{"compound": "monoclinic TiLi₅P₃", "space_group": "C2/c, monoclinic", "method": "GGA-PBE", "calculated bandgap energy [eV]": 0.67}
{"compound": "Ba2Mn3O5", "space_group": "C2/m", "method": "PBE+U", "a-axis length [angstrom]": 5.686, "unit cell dimension b [angstrom]": 19.42, "c lattice constant [angstrom]": 3.634, "lattice angle β of the conventional cell [deg]": 129.4}